Calculated properties

B2 CoSi, -1.5% biaxial strain parallel to (001) | WC | density of electronic states g(E) within roughly 0.2 eV on either side of the Fermi level: 0.688 states/eV per atom | average Fermi velocity: 3.110 10⁵ m/s | DOS spin polarization near EF: -41.18 % | maximum spin magnetic moment on a single atom: 0.501 μB | mean in-plane normal stress in the tension-positive convention: 1.107 GPa
trigonal Hf3TaBi2As2 (P3m1), in the unit cell of Hf3ZrBi2As2 | DFT-HSE06 | density of electronic states g(E) within roughly 0.2 eV on either side of the Fermi level: 0.298 states/eV per atom